First-principles data

entrance-channel complex of the gas-phase TiI4 + PH3 → Ti(PH2)I3 + HI protolysis, in the singlet electronic state / ωB97X-D3(BJ) / r_Ti–I (bond cleaved in the reaction) 2.55 Å / Mayer bond index of the Ti-I bond that the reaction cleaves 1.19 / r_H–P (bond cleaved in the reaction) 1.41 Å / Mayer bond index of the H-P bond that the reaction cleaves 0.94 / Ti-P bond distance (bond that forms during the reaction) 2.55 Å / titanium-phosphorus bond order from Mayer analysis for the bond that the reaction forms 0.61
HfI4 + TiCl4 → HfClI3 + TiCl3I TS (ligand exchange, gas phase), singlet channel, step 2 out of 2 / ωB97X-D3(BJ) / Ti-I bond distance (bond that forms during the reaction) 2.55 Å / titanium-iodine bond order from Mayer analysis for the bond that the reaction forms 1.12